Calculated properties

r2SCAN gives corundum-type Ti$_{2}$O$_{3}$(11-20) surface a workfunction of 3.74 eV. Experiment gives Ti2O3 (R-3c) a work function of 3.9 eV (single crystal, (10-12) face, UHV cleaved).

r2SCAN predicts that hexagonal TaAg$_{2}$(10-10) surface (P6/mmm) has a workfunction of 4.93 eV.

r2SCAN gives hexagonal MgNb$_{2}$B$_{6}$(0001) surface (P6/mmm) a workfunction of 3.76 eV.

r2SCAN gives the (102) surface of La2ZnGa3 (Fmmm) a workfunction of 3.58 eV.

r2SCAN gives the (10-11) surface of Nd2Fe15Co2 (R-3m) a workfunction of 3.57 eV.

r2SCAN predicts that tetragonal MnAl$_{3}$(314) surface (P4$_{2}$/mnm) has a workfunction of 4.08 eV.

r²SCAN+rVV10 predicts that tetragonal CaCoB(001) surface (P4/nmm) (without spin polarization) has a workfunction of 3.53 eV.

PBEsol gives orthorhombic Pd$_{4}$InSi(100) surface (Pnma) a workfunction of 4.60 eV.